DFT results

compound  theory  result
Ru (10-13) grain boundary with interstitial C at site 1 and substitutional S at the loose site  r2SCAN (VASP, on a learned potential's structure, grain ang: 15, mesh ang: 45, relaxed ang: 10)  segregation energy per defect -1.14 eV
chemisorbed oxygen on Re/Tc(0001) capped with one monolayer of Tc (+1% strain)  r2SCAN (VASP, free layers: 3, k points: 12, layers: 6, spin orbit: False)  O adsorption energy at 1/4 ML -3.95 eV; upright O vibration at 1/4 ML 516 cm⁻¹
a Σ17(410) grain boundary in Cu with S for its roomy atom  r2SCAN (our DFT code, on a learned potential's structure)  specific resistance 0.759 fΩ m²
Mo Σ5(310) GB with C_i (site 1) + O_i (site 2) + C_Mo (tight site)  r2SCAN (our DFT code, on a learned potential's structure, coarse mesh)  segregation energy per defect -1.87 eV
sample 8 of the Si/amorphous Ti0.50Si0.50 junction with Si replaced by P at site 13 of the film (neighbour shell of 6 Ti and 1 Si)  r2SCAN (our DFT code, unrelaxed, k points: 2)  segregation energy from the bulk -1.27 eV; shift of the electron barrier -0.01 eV
O adsorbed on monolayer Rh on Ir(111) after exposure to 30 L of O2 at 200 K  kinetic Monte Carlo on the mean of r2SCAN and BEEF-vdW  oxygen coverage 0.48 ML
the insertion of BF into H3Si-Cl  CCSD(T) (PySCF, basis: cc-pV(T+d)Z)  insertion barrier 63.17 kJ/mol
Mo Σ27(552) grain boundary  r2SCAN (VASP, on a learned potential's structure, cutoff ev: 450, grain ang: 15, mesh ang: 32, relaxed ang: 10, semicore: True)  boundary energy 2.233 J/m²
O_ads on Ag(111) covered with one monolayer of Rh  the mean of r2SCAN and BEEF-vdW  O adsorption energy at 1/4 ML -2.98 eV; O adsorption energy from 1/4 to 1/2 ML -2.28 eV; energy of swapping the top two layers under oxygen 0.82 eV/atom
single lithium migration step along Si(2+)-O-Si(2+) at the interface of (001)-oriented Si with SiO2 (model B, across site 15, bridge angle 143°, system charge +1)  HSE06 (CP2K, on a learned potential's structure)  energy change in the hop -0.100 eV
interstitial B in the amorphous film of an a-Ti0.50(Si,Ge)0.50/Si0.5Ge0.5 contact (site 3, 1 Ti, 2 Ge and 1 Si neighbors, sample 4)  r2SCAN (our DFT code, unrelaxed)  segregation energy from the bulk 0.42 eV; shift of the electron barrier 0.001 eV
a Σ5(210) grain boundary in Mo with S for its tight atom  PET-MAD (a learned potential, relaxed ang: 6.5)  segregation energy per defect -1.91 eV; boundary energy 0.57 J/m²; excess volume 0.852 Å
substitutional gallium impurity at the a-Ni0.50(Si,Ge)0.50-on-Si0.5Ge0.5 contact (sample 1, atomic plane 3, Si site 1, first shell of 2 Ge and 2 Si)  r²SCAN  volume added by the dopant 0.723 Å³; energy left once the dopant is taken out -0.0016 eV; volume change left once the dopant is taken out, in size 0.71 Å³
Ge migration along O–Si⁴⁺–O at the Si(001)/SiO2 interface (model A, site 16, Si–O–Si angles 140° and 162°)  HSE06  energy change in the hop 1.11 eV
elementary fluorine diffusion step along Si⁰–Si³⁺–O in structure A of the (111)-oriented Si–SiO2 interface (-1 charge state, entry 45 with Si–Si = 2.36 Å and Si–O–Si = 141°)  PET-MAD (a learned potential)  formation energy relative to the atom in crystalline Si and a host with the same charge -1.12 eV; energy change in the hop -0.200 eV
a Σ27(115) grain boundary in Cu  r²SCAN  boundary energy 0.81 J/m²; excess volume 0.174 Å; specific resistance 0.082 fΩ m²
sulfur diffusion along Si¹⁺-O-Si⁴⁺ in model C of the Si(110)/SiO2 interface (across path 10, Si-O-Si bond angle 135°)  HSE06  formation energy relative to the atom in crystalline Si 0.9 eV; energy change in the hop 0.270 eV; migration barrier 0.87 eV
insertion of CF2 into the H3Si–SiH3 bond  CCSD(T) at the basis limit  insertion barrier 59.94 kJ/mol; reaction energy -191.73 kJ/mol
sample 6 of the Si/amorphous Ti0.50Si0.50 junction with Si replaced by Al at site 5 of the film (neighbour shell of 6 Ti and 2 Si)  a tunnelling model on HSE06 + SOC  log10 of the contact resistivity in Ω cm² -8.29
the insertion of SiClBr into H3Si-NH2  CCSD(T) at the basis limit  insertion barrier 4.94 kJ/mol; reaction energy -163.02 kJ/mol
O* on strained Ag(111) (ε = +6.5%)  HSE06 (our DFT code, free layers: 3, k points: 16, layers: 6, vacuum ang: 18)  O adsorption energy at 1/4 ML -0.15 eV; change in work function at 1/4 ML 1.22 eV
insertion of SiHBr into the H3Ge–OH bond  CCSD(T) at the basis limit  insertion barrier -45.52 kJ/mol; reaction energy -277.03 kJ/mol
Ga-doped a-Ti0.50(Si,Ge)0.50/Si0.5Ge0.5 contact stack (wide sample 3, dopant occupying Ge site 15 in the film, next to 6 Ti, 1 Ge and 1 Si)  a tunnelling model on HSE06 + SOC  log10 of the contact resistivity in Ω cm² -8.82
(10-11) grain boundary of Ru interstitially co-doped with S at site 1 and O at site 3  r²SCAN  excess volume 1.64 Å; specific resistance 1.557 fΩ m²
O* on strained Pt(111) (ε = -0.5%)  the mean of r2SCAN and BEEF-vdW  O adsorption energy at 1/4 ML -1.01 eV; O adsorption energy from 1/4 to 1/2 ML -0.45 eV; O adsorption energy from 1/2 to 1 ML 0.7 eV; change in work function at 1/4 ML 0.11 eV; upright O vibration at 1/4 ML 464 cm⁻¹; energy of swapping the top two layers under oxygen 0.00 eV/atom
B hop at Si(110)/SiO2 (interface model A, path Si¹⁺-O-Si⁴⁺, across #34, Si-O-Si = 164°, strain ε = +0.7%)  HSE06 (VASP, on relaxed structures, repeats: 2x1x1)  migration barrier 1.09 eV
antimony impurity occupying silicon site 1 in plane 5, surrounded by 4 Si, at an amorphous Ti0.50Si0.50 contact on silicon (sample 14)  HSE06 (our DFT code, unrelaxed, k points: 2, spin orbit: False)  segregation energy from the bulk -0.05 eV; shift of the electron barrier -0.916 eV
tin impurity occupying silicon site 3 in plane 3, surrounded by 4 Si, at an amorphous Ni0.50Si0.50 contact on silicon (sample 2)  HSE06 + SOC  segregation energy from the bulk 0 eV; shift of the electron barrier -0.004 eV
chemisorbed oxygen on Os/Ru(0001) capped with one monolayer of Ru (-2.5% strain)  PET-MAD (a learned potential)  O adsorption energy at 1/4 ML -3.23 eV; O adsorption energy from 1/4 to 1/2 ML -3.36 eV; O adsorption energy from 1/2 to 1 ML -2.11 eV; upright O vibration at 1/4 ML 527 cm⁻¹
Se-doped a-Ti0.50(Si,Ge)0.50/Si0.5Ge0.5 contact (sample 4, dopant on Ge site 3 in plane 5, with 1 Ge and 3 Si neighbors)  r²SCAN  volume added by the dopant 11.5 Å³; energy left once the dopant is taken out -0.00053 eV; volume change left once the dopant is taken out, in size 0.99 Å³
boron impurity occupying silicon site 1 in plane 2, surrounded by 4 Si, at an amorphous Ti0.50Si0.50 contact on silicon (sample 23)  HSE06 (VASP, unrelaxed, k points: 2)  segregation energy from the bulk -0.71 eV; shift of the electron barrier 0.370 eV
oxygen on Ru(0001), after 30 L of O2 at 200 K  kinetic Monte Carlo on PET-MAD (a learned potential)  oxygen coverage 0.90 ML